First-principles data

HfPd2In (P4/mmm, No. 123), -0.8% biaxial strain in the (001) plane | HSEsol+SOC | V/N 17.5 A^3/atom
Nb5CrMn6 (Immm, No. 71) | MACE-MPA-0 (machine-learned potential) | V/N 14.1 A^3/atom
In2Sn7 (P-31m, No. 162) | vdW-DF2 | V/N 33.0 A^3/atom
ordered KInS1.5Te0.5 (C2, No. 5) | DFT (PBEsol) | V/N 31.2 A^3/atom
YIrAgAl5 (C2/m, No. 12), +1% uniaxial strain along [010] | HSE06 hybrid DFT | V/N 18.3 A^3/atom
Sc2SbSe (Pmmn) | r2SCAN meta-GGA | V/N 23.4 A^3/atom
BaNa6Sb (R-3m, No. 166) | WC | V/N 35.2 A^3/atom
YSc3Sb3Te (Amm2, No. 38) | DFT (PBEsol) | V/N 25.5 A^3/atom